Computed values

BaLa2PtO5 [P4/mbm], Mn-on-Pt substitution (Mn_Pt), at the defect's most favorable μ limit; r²SCAN with HSE06 band edges; charge-state +1 formation energy (EF at the VB maximum) -0.34 eV; charge-state 0 formation energy (EF at the VB maximum) 1.44 eV
ordered Sc0.25Ga0.75N [Cm]; r2SCAN; 1D u_rms(Sc) at 298 K 0.064 Å; 1D u_rms(Ga) at 298 K 0.062 Å; 1D u_rms(N) at 298 K 0.068 Å
K2HgBr2Cl2 [Pbam]; r²SCAN+rVV10; magnitude of CQ(Hg) 163 MHz; Hg NQR frequency ν_NQR (highest line) 82.6 MHz
Nb3Ge on Ga2AsSb(001); r2SCAN; γ_int 0.33 J/m²